First-principles data

Within HSE06, P on Si's site next to a vacancy of C in 4H-SiC (P63mc) (in its lowest form at each charge) (remark: not checked against measurements) is found to have a minimum principal component of the elastic dipole tensor for q = 0 (positive = expansive) of -19.7 eV, an intermediate eigenvalue of the elastic dipole tensor in charge state 0 (positive for lattice expansion) of -2.9 eV and a maximum eigenvalue of the elastic dipole tensor P_ij for q = 0 (positive = expansive) of 12.0 eV.
In_i in o-HfO2 (Pca2_1) (in the lowest form on its migration path) was studied in HSE06 (remark: a rival form or path lies close; not checked against measurements), where its minimum eigenvalue of the elastic dipole tensor P(q = +1), electron chemical potential at the VBM (positive for a defect that expands the host) equals 20.0 eV, its middle of the three eigenvalues of the elastic dipole P, charge state q = +1, Fermi level pinned at the VBM, P > 0 for expansion equals 30.0 eV and its largest elastic dipole eigenvalue at charge +1, Fermi energy at the valence-band maximum (positive if the lattice expands) equals 34.7 eV.